r2SCAN+D3(BJ)-ATM predicts that tetragonal Cs2F4V(100) (I4/mmm, no. 139) (10.6 Å thick) (remark: not the ground state) has a net magnetic moment of 0.43 μB per atom.
PBEsol predicts that a two-dimensional structure of Cl3Cr has a net magnetic moment of 0.75 μB per atom.
HSE06+D3(BJ) predicts that monoclinic Hf2Se10Ti2V (C2/m, no. 12) has a net magnetic moment of 0.10 μB per atom.
r2SCAN predicts that Rh3Cu2Ag2 (Cmcm) has a net magnetic moment of 0.07 μB per atom.
mBEEF predicts that tetragonal Au3Mg2Ti(110) (P4/mmm, no. 123) (8.9 Å thick) has a net magnetic moment of 0.23 μB per atom.
r2SCAN predicts that the (110) surface of Hf2FeCu (P4/mmm) (8.8 Å film) has a net magnetic moment of 0.09 μB per atom.
optPBE-vdW gives cubic CoMn2Sn(110) (F-43m, no. 216) (8.4 Å thick) (remark: doubtful: the cells may be in different spin or electronic states, so their differences needn't come from the stated change) a net magnetic moment of 1.98 μB per atom.
HSE06 predicts that the (110) surface of Co2Ni2GeSi3 (Fmm2) (4.4 Å film) has a net magnetic moment of 0.33 μB per atom.
CAM-B3LYP predicts that MgMnTeSe (Pmm2) has a net magnetic moment of 1.25 μB per atom.
N12 gives the (10-11) surface of Co3Ni2 (R-3m) (8.5 Å film) a net magnetic moment of 1.22 μB per atom.
r2SCAN predicts that monoclinic In6Mn3Zr (Pm, no. 6) has a net magnetic moment of 1.15 μB per atom.
mBEEF gives hexagonal CsI3V(10-10) (P6_3/mmc, no. 194) (6.9 Å thick) (remark: not the ground state) a net magnetic moment of 0.60 μB per atom.
PBEsol predicts that the (11-20) surface of RbCrSe2 (R3m) (3.8 Å film) has a net magnetic moment of 0.75 μB per atom.
r2SCAN gives hexagonal Fe (P6/mmm, no. 191) (remark: doubtful: it relaxed to a cell whose proportions differ from the given one's by over 8%) a net magnetic moment of 2.82 μB per atom. In experiments on Fe (phase not stated), the saturation moment per atom is 2.22 μB (bulk crystalline).
HISS gives monoclinic Br4Cl2ReTl2(110) (C2/m, no. 12) (23.0 Å thick) (remark: not the ground state) a net magnetic moment of 0.33 μB per atom.
HSE06 gives the (110) surface of beta-Co2As2O7 (C2/m) (14.9 Å film) a net magnetic moment of 0.55 μB per atom.
LDA gives monoclinic Te6V2Zr (C2/m, no. 12) a net magnetic moment of 0.28 μB per atom.
r2SCAN+rVV10 predicts that the (11-20) surface of CsInVCl6 (P312) (9.8 Å film) (remark: not the ground state; doubtful: the cell's symmetry or starting geometry may have kept it from a lower structure) has a net magnetic moment of 0.26 μB per atom.
HSE06 gives tetragonal Fe7Ir(100) (I4/mmm, no. 139) (6.0 Å thick) a net magnetic moment of 2.74 μB per atom.
HSE06 gives orthorhombic Pb2U (Cmmm, no. 65) a net magnetic moment of 1.01 μB per atom.
r2SCAN gives Ta4Co7RuAl4 (P-43m) a net magnetic moment of 0.44 μB per atom.
r2SCAN+rVV10 predicts that tetragonal C2FeSc(100) (P4/nmm, no. 129) (6.6 Å thick) has a net magnetic moment of 0.58 μB per atom.
vdW-DF predicts that cubic Ba2MnO6Sr (Fm-3m, no. 225) has a net magnetic moment of 0.12 μB per atom.
PBEsol+SOC predicts that tetragonal KPrTe4 (P4/nbm, no. 125) has a net magnetic moment of 0.34 μB per atom.